First-principles data

Crystal, Space group, Case, Theory, Result
K2Li2SnTe4, "Fmm2, orthorhombic", "+3.6% biaxial strain in the (001) plane, other dimensions held", r2SCAN, mean distance to the closest neighbouring atom 3.005 Å; shortest Sn nearest-neighbour distance 2.783 Å; maximum first-shell Sn–neighbour separation r_max 2.791 Å
AuAsCO, "P21/m, monoclinic", on the lattice of AgAsCO, rVV10, mean distance to the closest neighbouring atom 1.687 Å; ⟨d⟩ from the Au site to its 2 NNs 2.557 Å
In3Ga2As2Bi3, "R3m, rhombohedral", on the lattice of In3Ga2As2Sb3, r2SCAN, mean distance to the closest neighbouring atom 2.608 Å; ⟨d⟩ from the Bi site to its 4 NNs 2.745 Å
pyrite-type PdSe2, -, "+2.25% biaxial strain in the (001) plane, other dimensions held", PBEsol, mean distance to the closest neighbouring atom 2.493 Å; maximum first-shell Se–neighbour separation r_max 2.632 Å